## Ba1 Cu2 Mg1 (11-20) surface (#166), 9.0 Å film
HSE12s results
remark: doubtful: it includes the strain energy of another functional's geometry
surface energy γ: 0.63 J m-2

## ordered Ga₀.₅Al₀.₅P (001) surface (#10), 6.5 Å film
r2SCAN meta-GGA results
surface energy γ: 0.70 J m-2

## WCo3Al2 (P4/mmm), (101) surface, 5.3 Å film
optB88-vdW results
remark: doubtful: it includes the strain energy of another functional's geometry
surface energy γ: 3.01 J m-2

## Cu5 Ge1 (100) surface (#12), 15.3 Å film
SevenNet-0 (machine-learned potential) results
surface energy γ: 1.35 J m-2

## In1 Pd2 Rh1 Sn2 Y3 (110) surface (#38), 5.3 Å film
r2SCAN+SOC results
remark: doubtful: it includes the strain energy of another functional's geometry
surface energy γ: 1.40 J m-2

## Li2CdTl (F-43m), (110) surface, 7.1 Å film
DFT (PBEsol) results
surface energy γ: 0.72 J m-2

## B1 C1 Cu1 Y1 (100) surface (#129), 5.3 Å film
DFT (PBEsol) results
surface energy γ: 2.17 J m-2

## La1 Ni2 Sc1 Si2 (11-20) surface (#164), 4.1 Å film
DFT (PBEsol) results
surface energy γ: 1.61 J m-2

## As1 Ru1 Se1 (001) surface (#14), 8.5 Å film
PET-OMat-S (machine-learned potential) results
surface energy γ: 0.79 J m-2

## Ca1 In1 Mg1 (100) surface (#129), 13.3 Å film
r2SCAN meta-GGA results
surface energy γ: 0.79 J m-2

## YAuAgAl (F-43m), (110) surface, 4.8 Å film
optB88-vdW results
remark: doubtful: it includes the strain energy of another functional's geometry
surface energy γ: 1.30 J m-2

## Au2 Pd1 Sn4 (010) surface (#12), 10.4 Å film
r2SCAN meta-GGA results
surface energy γ: 0.85 J m-2

## Co5 Ni2 (001) surface (#12), 5.4 Å film
DFT (PBEsol) results
surface energy γ: 3.03 J m-2

## Nb1 Si4 Ti1 (110) surface (#12), 10.2 Å film
r2SCAN meta-GGA results
surface energy γ: 1.77 J m-2

## TiAl (titanium aluminide) (#166), (10-11)-oriented surface, 10.0 Å film
HSE06 hybrid DFT results
remark: doubtful: it includes the strain energy of another functional's geometry
surface energy γ: 1.58 J m-2

## Pd3Cu7 (C2/m), (100) surface, 19.3 Å film
HISS results
remark: doubtful: it includes the strain energy of another functional's geometry
surface energy γ: 1.50 J m-2

## Ga1 Pt1 V1 (110) surface (#107), 9.8 Å film
r2SCAN+SOC results
surface energy γ: 1.85 J m-2

## Ca1 O6 Ra2 Se1 (110) surface (#225), 5.9 Å film
PET-MAD-S 1.6 (machine-learned potential) results
surface energy γ: 1.37 J m-2

## Ba3 Mo1 O6 (010) surface (#12), 6.0 Å film
DFT (PBEsol) results
surface energy γ: 0.53 J m-2

## Au1 Pt1 (100) surface (#65), 8.3 Å film
EAM (force field) results
surface energy γ: 1.63 J m-2

## Cu1 Ge1 Ti1 (001) surface (#139), 13.0 Å film
SevenNet-0 (machine-learned potential) results
surface energy γ: 1.09 J m-2

## F6 Mg1 Mn2 (0001) surface (#148), 5.1 Å film
r2SCAN+rVV10 results
surface energy γ: 0.15 J m-2

## Mg1 O4 Sn1 Zn2 (010) surface (#8), 8.4 Å film
HSE06 hybrid DFT results
remark: doubtful: it includes the strain energy of another functional's geometry
surface energy γ: 0.44 J m-2

## Ag2 Al1 Ba1 (11-20) surface (#166), 11.4 Å film
optB88-vdW results
remark: doubtful: it includes the strain energy of another functional's geometry
surface energy γ: 0.80 J m-2

## ScAlO₃ (scandium aluminate) (#11), (010)-oriented surface, 9.7 Å film
r2SCAN+rVV10 results
surface energy γ: 1.81 J m-2

## α-iron disilicide (001) surface, 10.2 Å film
r2SCAN meta-GGA results
surface energy γ: 2.32 J m-2

## Cu1 Te1 Y2 (100) surface (#63), 8.1 Å film
HSE06 hybrid DFT results
remark: doubtful: it includes the strain energy of another functional's geometry
surface energy γ: 0.94 J m-2

## Ba2SrCa (R3m), (11-20) surface, 4.2 Å film
rev-vdW-DF2 results
remark: doubtful: it includes the strain energy of another functional's geometry
surface energy γ: 0.42 J m-2

## Co2 La1 Y1 (010) surface (#38), 6.0 Å film
WC results
remark: doubtful: it includes the strain energy of another functional's geometry
surface energy γ: 1.65 J m-2

## Ta4GeSi (P4/mcc), (101) surface, 7.9 Å film
DFT (PBEsol) results
surface energy γ: 2.61 J m-2

## Al2 As4 B1 In1 (11-20) surface (#160), 5.9 Å film
r2SCAN meta-GGA results
surface energy γ: 0.54 J m-2

## Ca2 O3 Sc1 (001) surface (#71), 9.9 Å film
MACE-MPA-0 (machine-learned potential) results
surface energy γ: 0.54 J m-2